{"compound": "FrAmCl₃", "space_group": "No. 140", "method": "r²SCAN+rVV10", "heat of formation [eV/atom]": -2.4}
{"compound": "BaPtSb₂", "space_group": "No. 63", "method": "r²SCAN+rVV10", "heat of formation [eV/atom]": -0.9}
{"compound": "C₁₀H₁₂AgF₃N₂O₂", "space_group": "No. 2", "method": "r²SCAN+rVV10", "heat of formation [eV/atom]": -0.4}
{"compound": "Sr3LaCr2Mo2O12", "space_group": "Pm", "method": "r²SCAN+U", "heat of formation [eV/atom]": -2.8}
{"compound": "FePt₄ZnGa₂", "space_group": "No. 123", "method": "DFT-r2SCAN", "heat of formation [eV/atom]": -0.5}
{"compound": "Sr6RhZn2", "space_group": "P21/c", "method": "DFT-r2SCAN", "heat of formation [eV/atom]": -0.1}
{"compound": "B20 RhSi", "space_group": "P213", "method": "DFT-r2SCAN", "heat of formation [eV/atom]": -0.8, "experimental value": "formation enthalpy = -122.17 kJ/mol"}
{"compound": "In₃VCl₆", "space_group": "No. 14", "method": "r²SCAN+U+rVV10", "heat of formation [eV/atom]": -1.2}
{"compound": "Tl3Cr2PaSe6", "space_group": "C2/m", "method": "r²SCAN+rVV10", "heat of formation [eV/atom]": -0.9}
{"compound": "RaSr₂Te₃", "space_group": "No. 164", "method": "r²SCAN+rVV10", "heat of formation [eV/atom]": -2.0}
{"compound": "HoFe₄Al₈", "space_group": "No. 139", "method": "DFT-r2SCAN", "heat of formation [eV/atom]": -0.4}
{"compound": "MnBr2Cl2", "space_group": "C2/c", "method": "r²SCAN+U+rVV10", "heat of formation [eV/atom]": -0.8}
{"compound": "Y₃Mg₃PtZn₂", "space_group": "No. 189", "method": "DFT-r2SCAN", "heat of formation [eV/atom]": -0.5}
{"compound": "C₅H₆N₄O", "space_group": "No. 14", "method": "r²SCAN+rVV10", "heat of formation [eV/atom]": -0.1}
{"compound": "NaTl", "space_group": "Cmcm", "method": "DFT-r2SCAN", "heat of formation [eV/atom]": -0.1, "experimental value": "NaTl (Fd-3m): formation enthalpy = -33.08 kJ/mol (298 K)"}
{"compound": "Ta₄Nb₅Pd₂", "space_group": "No. 2", "method": "DFT-r2SCAN", "heat of formation [eV/atom]": -0.1}